Computed values

Task: estimate the rev-vdW-DF2 result for HfCp2Cl2 adsorbed on Hf/N-terminated HfN(100).
Answer: shortest interfacial Cl–Hf bond, adsorbate Cl to surface Hf 2.64 Å, max. Hf-C bond length (adsorbate) 2.53 Å, maximum C-C bond length within the adsorbate 1.43 Å and adsorbate Hf–Cl bond length 2.58 Å

Task: estimate the r²SCAN+rVV10 result for ZrCl4/a-HfO2, clean amorphous surface (undissociated, 0.84 molecules/nm²) (remark: partly dissociated, with a bond stretched by over 18%; one small patch, and a learned potential made the glass; at best metastable, as a reacted form is lower in r2SCAN+rVV10).
Answer: closest bonding distance of adsorbate Cl to surface Hf 2.44 Å, closest bonding distance of adsorbate Zr to surface O 2.04 Å and largest Zr-Cl bond length change upon adsorption 0.523 Å